| Crystal | Symmetry | Theory | Theoretical smallest direct gap [eV] |
|---|---|---|---|
| LiN3 | I4/mcm | DFT (LDA) | 3.454 |